{"formula": "(0 1 0) K₂BC₃N₃ surface", "sg": "Fdd2", "case": "10.0 Å film", "xc": "r2SCAN+rVV10", "IP [eV]": 3.90}
{"formula": "GeSiO4", "sg": "Cmmm", "case": "(010) surface, 15.3 Å film", "xc": "HSEsol", "IP [eV]": 8.94}
{"formula": "(0 1 0) CsK₂Br₃ surface", "sg": "Immm", "case": "10.3 Å film", "xc": "r2SCAN+D4", "IP [eV]": 6.06}
{"formula": "(1 1 0) half-Heusler NaCdAs surface", "case": "4.6 Å film", "xc": "DFT-HSE06", "IP [eV]": 3.73}
{"formula": "Li2BaSrBi2", "sg": "P-3m1", "case": "(11-20) surface, 4.9 Å film", "xc": "DFT-r2SCAN", "IP [eV]": 3.23}
{"formula": "(112̄0) ordered Mg₀.₂₅Hg₀.₇₅Se₀.₂₅Te₀.₇₅ surface", "sg": "R3m", "case": "11.3 Å film", "xc": "DFT-PBEsol", "IP [eV]": 5.15}
{"formula": "Zr₂TiS₃Se₃", "case": "isolated sheet", "xc": "DFT-r2SCAN", "IP [eV]": 6.04}
{"formula": "bismuth sulfobromide", "sg": "P2₁/m", "case": "isolated sheet, 1 layer", "xc": "DFT (LDA)", "IP [eV]": 6.96}
{"formula": "(1 0 0) GaAlNAs surface", "sg": "Pmn2₁", "case": "5.2 Å film", "xc": "mBEEF", "IP [eV]": 5.41}
{"formula": "Cd2SnO4", "sg": "C2/m", "case": "(110) surface, 12.5 Å film", "xc": "DFT-HSE06", "IP [eV]": 7.15}
{"formula": "Hf2PtSe3Te3", "case": "sheet", "xc": "DFT-r2SCAN", "IP [eV]": 5.11}
{"formula": "(112̄0) KZn₄P₃ surface", "sg": "R3̄m", "case": "10.0 Å film", "xc": "DFT (LDA)", "IP [eV]": 4.33}